| Compound | Space group | Case | Method | Remark | Result |
|---|---|---|---|---|---|
| a-In-W-Zn-O (In:W:Zn = 3:1:2) containing an H_i defect | - | q = -1, H–Zn = 1.66 Å, H–In = 1.90 Å, nearest O at 2.80 Å from H | r²SCAN | a learned potential made the glass; this method's wavenumbers just missed their lab check | wavenumber of the stiffest harmonic H mode 1538 cm⁻¹; Bader charge of the hydrogen atom -0.41 e |
| InAlP2 (space group P-4m2) in which Be replaces 6.25% of the Al atoms (6.8×10²⁰ cm⁻³) | - | ordered alloy, neutral dopants in a periodic supercell, undoped r2SCAN lattice parameters, without SOC | r²SCAN | not checked against measurements | computed host bandgap before doping 1.919 eV |
| O interstitial near the SiO2/Si3N4 interface | - | 3.0 Å deep in the amorphous SiO2 measured from interface #1, number of Si bonds 2 for charge 0 e and 2 for charge -2 e | HSE | one site in one model; its depth differs with its charge | spin-only total magnetic moment of the supercell, charge state -1 1 Bohr magnetons; shortest bond distance from the O atom, to a neighbouring Si, charge state -1 1.661 Å; atomic charge of O in the intrinsic atomic orbital basis, charge state -1 -0.55 e; largest Hirshfeld-projected spin on any one atom, an O atom, charge state -1 0.82 Bohr magnetons |
| amorphous In-Ga mixed oxide with a molar In-to-Ga ratio of 1:2 | - | Ga atom (bonded to 4 O; 2.37 Å from the defect) at an O vacancy (charge +2; the missing O was bonded to 3 Ga; nearest metals Ga at 1.9 Å, Ga at 2.1 Å, Ga at 2.4 Å, Ga at 3.1 Å and In at 3.3 Å) | r²SCAN | such values missed their lab check; a learned potential made the glass | NQCC C_Q for Ga-71 27.6 MHz; electric field gradient asymmetry parameter 0.36 |
| unfunctionalized GaN(10-10) | - | ordered monolayer of the phosphonic acid C12H27O3P (R-PO(OH)2 → RPO3H* + H*, R = dodecyl, H* on a surface anion), packing density 4.06 molecules/nm², 2 per supercell | rev-vdW-DF2 | not checked against measurements; protons moved, so the layer isn't quite the equation's product | ΔE_rxn per molecule (vs uncoated surface + gas, negative if favourable) -5.18 eV; area-normalised energy of reaction between the uncoated substrate and the vapour (negative when exothermic) -21.0 eV/nm² |
| gaseous Pd(NH2)(hfac)⁺ | - | doublet, cation of: amido(hexafluoroacetylacetonato)palladium | ωB97X-D3(BJ) | - | Pd–N distance 1.934 Å; min. Pd-O distance (centre to ligand) 1.934 Å; max. central atom-ligand distance d(Pd-O) 1.947 Å; smallest N–Pd–O valence angle 87 °; largest angle subtended at Pd by N and O 178 °; angle O-Pd-O 95 ° |
| the aqueous oxidation of the Si-Si bond of SiH2(SiH3)-SiH3 (a cluster model of silicon) by HO2⁻ | - | no further explicit waters, etchant at 1 mol/L, multistep oxidation | DLPNO-CCSD(T)/CBS//B3LYP-D4 plus ωB97M-V/SMD solvation | this method missed its lab check; with so few waters the separated reactants lie too high, so the etchant seems too reactive | Gibbs free energy of the reactant complex relative to the separated reactants at 25 °C 23.8 kJ mol⁻¹; relative Gibbs free energy of Int1 (bond unbroken, 25 °C, separated reactants = 0) -6.3 kJ mol⁻¹; second-transition-state Gibbs free energy relative to the reactant asymptote, Si-O forms and Si-O breaks, 25 °C 25.0 kJ mol⁻¹; G(INT2, adduct) − G(separated reactants) at 25 °C -4.0 kJ mol⁻¹; Gibbs energy of the third transition state relative to the separated reactants (Si-O forms, Si-Si breaks and O-O breaks, 25 °C) 14.9 kJ/mol; Gibbs free energy of the product complex relative to the separated reactants at 25 °C -516.0 kJ mol⁻¹ |
| α-quartz SiO2(10-10) with 7.6 vicinal silanols per nm² | - | etch step (*O)3SiF + HCl(g) → (*O)2SiClF + *OH (HCl breaking the Si-O back bond), 1.31 nm² supercell | r2SCAN+rVV10 | - | ZPE correction to the activation energy from the adsorbed state 0.04 eV; zero-point energy difference, transition state minus isolated reactants 0.10 eV; vibrational zero-point correction to ΔE_ads of the unreacted molecule 0.06 eV; zero-point term in the energy of reaction, referenced to the separated reactants 0.12 eV |
| Ni3Si | Pm-3m | Re migration by the vacancy mechanism, on Ni's site, paired with a vacancy of Ni | RPBE on r2SCAN geometries | not checked against measurements | binding energy of the solute–vacancy pair (positive values mean binding) 0.18 eV |
| copper (Cu) | No. 225 | chlorine atoms randomly occupying copper lattice sites, 12.0 defects per 100 lattice sites | GGA-PBEsol | the lattice partly rebuilt itself on relaxing; a cell changed shape, which a film might not allow | density 7.72 g/cm3; volume change relative to the perfect crystal with the same number of lattice sites (uncertainty at least 0.5 percentage points) 14.8 % |
| the reaction CFO* → CO* + F* on Pt(111) | - | - | harmonic transition-state theory on r2SCAN+rVV10//rev-vdW-DF2 | the same calculation in rev-vdW-DF2 missed its lab check on barriers | log10(k_f/s⁻¹) at 200 °C 9.9; log10(k_f/s⁻¹) at 300 °C 10.4; log10(k_f/s⁻¹) at 400 °C 10.7; base-10 logarithm of the per-site reverse rate constant in s⁻¹ at 300 °C and unit coverages 7.8 |
| w-aluminum nitride | - | P substituting for N (P_N), net magnetization 0 μB (q = +4), 1 μB (q = +3) | r²SCAN | it has rearranged away from the named sites; the same atoms are lower as another defect; an unsure charge correction; one vibration describes it poorly; one charge would lose its carrier to a band; from an extrapolated curve; such values missed their lab check | electron–phonon coupling strength (Huang–Rhys factor) in charge state +4, from the geometry of charge state +3 18 |
| hydroxylated α-Al2O3(0001) (15.3 bridging OH nm⁻²) | - | reaction O-Si(OEt)3* + H2O → O-Si(OH)(OEt)2* + EtOH (co-reactant's ligand exchange; following O-H* + Si(OEt)4 → O-Si(OEt)3* + EtOH; the grafted Si is bonded to one O of the surface), 1.37 nm² surface cell | r2SCAN+rVV10 | - | top of the slab's occupied states referenced to vacuum after the step once any gaseous product has left -5.56 eV; lowest unoccupied energy level of the product slab with respect to vacuum, without any gaseous by-product -0.55 eV; shift in the cell's dipole toward the vacuum after the step and purge of any gaseous product, referenced to the pre-step surface -0.20 e Å |
| an N dangling bond (backed by two Si) with added F near the interface of Si3N4 on the polar faces of GaN | - | 2.7 Å into the amorphous Si3N4 from interface 1, the Ga face, (0001), of GaN against Si3N4 | HISS | one site in one model; the carrier is trapped on other atoms nearby; the site was built around H, so may be tight; a lower structure may be missing; not checked against measurements | binding energy E_b referenced to an isolated F atom, positive for a bound state, with the defect charge unchanged at 0 2.14 eV |
| tungsten (W) | No. 223 | vacancy-assisted Sb migration, W-site substitutional–vacancy pair, vacancy also on the W site | PBEsol on r2SCAN geometries | not checked against measurements | 3D migration barrier 3.48 eV; highest saddle-point energy for solute jumps, relative to the most stable solute–vacancy pair 1.35 eV; binding energy of the solute–vacancy pair (positive values mean binding) 1.14 eV |
| amorphous In-Zn mixed oxide with a molar In-to-Zn ratio of 1:1 | - | O atom (bonded to 4 In; 3.45 Å from the defect) at an O vacancy with one H 4.1 Å away (charge -1; as H on metal; the missing O was bonded to 2 In and 2 Zn; the metals nearest to the vacant site are Zn at 1.6 Å, In at 1.8 Å, In at 2.5 Å, In at 3.1 Å and Zn at 3.3 Å) | r²SCAN | such values missed their lab check; a learned potential made the glass; metals trap two of the electrons, and in HSE06 such forms are almost never as stable as charge +1 | ¹⁷O quadrupole coupling constant (C_Q) -3.00 MHz; electric field gradient asymmetry parameter 0.69 |
| W(CO)6 on a fluorinated β-Ga2O3(010) slab with 2.9 terminal and 8.7 bridging F per square nanometre | - | undissociated, 0.73 molecules/nm² | r2SCAN+rVV10 | the surface is metastable, as it has a lower form | shortest adsorbate–surface O–Ga distance 2.35 Å; largest W-C bond length change upon adsorption -0.046 Å; largest C-O bond length change upon adsorption 0.015 Å |
| bixbyite In2O3 | Ia-3 | Hf on In's site next to a vacancy of In, charge -1, spin 1/2, on the In site with 6 O at a mean 2.18 Å and the In site with 6 O at a mean 2.19 Å, about C1 symmetry, nucleus: In with 6 O at 2.06 to 2.30 Å, 2.3 Å from the atom with the most spin | r2SCAN on HSE06 geometries | this charge is never the stable one | ¹¹⁵In nuclear quadrupole coupling constant 109 MHz; site spin magnetisation (Voronoi-cell integration) -0.006 electrons |
| Al substituting for Cu at the coincidence interface of Al-terminated θ-CuAl2(001) with Ta-terminated WC-type TaN(0001) | - | antisite on an Cu site, 3.2 Å from the interface, 1.08 nm²/antisite, 3:15 matched surface cells, rotated 15°, TaN strained by 0.1%/-3.7% | r²SCAN | not checked against measurements; an idealized interface, with no sites tried inside the TaN; the antisite atom relaxes over 1 Å off that site | solute segregation energy, referenced to a substitutional site in bulk CuAl2 (negative values favour segregation) 0.07 eV |
| C interstitial near the nitrided SiO2/4H-SiC interface on the polar (0001) and (000-1) faces | - | 0.6 Å into the amorphous SiO2 from interface 2, the C face, (000-1), of 4H-SiC against nitrided SiO2, bonded to 1 C + 3 Si at charge +2, bonded to 1 C + 2 Si at charge -4, Fermi level at the VBM of 4H-SiC, against graphite | r²SCAN | one site in one model; includes a wider rearrangement of the stack; not checked against measurements | defect formation energy in charge state 0 2.17 eV |
| oxygen at an interstitial site near the junction of monoclinic-phase ZrO2(001) and amorphous SiO2 | - | 3.6 Å into the monoclinic ZrO2 from interface 1, bonded to 1 O + 3 Zr at charge +2, bonded to 3 Zr at charge -2 | HISS | one site in one model; a metastable level in HSE06; the defect moves or rebonds away from this site; its depth differs with its charge; the same calculation in HSE06 missed its lab check | thermodynamic transition level ε(+1/0) referenced to the valence band maximum of monoclinic ZrO2 1.47 eV; thermodynamic transition level ε(0/-1) referenced to the valence band maximum of monoclinic ZrO2 3.37 eV |
| Ti(N(CH3)2)2Cl2 adsorbed on Si-terminated C54-TiSi2(111) precovered with 3.7 N(CH3)2 per nm² | - | 1.36 nm² cell | optB88-vdW//rev-vdW-DF2 | the same calculation in rev-vdW-DF2 missed its lab check on clean surfaces | adsorption energy, with more negative values meaning stronger binding -0.68 eV |
| hydroxylated (001) face of monoclinic-phase ZrO2 with bridge-bonded OH at an areal density of 7.5 nm⁻² | - | band of the O-H stretch of weakly hydrogen-bonded OH bonded to two Zr (2 modes per cell) at the reacting site after the step O-H* + HfCl4 → O-HfCl3* + HCl, 1.1 nm² supercell | GGA-PBEsol | not checked against measurements; the product may have lower forms; rough, from few k-points | absolute IR intensity A per cell (E ∥ surface, both directions summed) 990 km/mol |
| cleavage by HF with H3PO4 of the Si–O bond of Si(NH2)3–OSiH3, a silicon oxynitride cluster, in aqueous medium | - | 1 M pre-complexed etchant, +3 explicit H2O, associative route | LC-ωPBE-D3(BJ)/SMD//B3LYP-D4 | this method missed its lab check; in ωB97M-V/SMD it lies below a neighboring minimum, so is no barrier from that side | ΔG(separated reactants → H-transfer TS3) at 25 °C -68.4 kJ mol⁻¹ |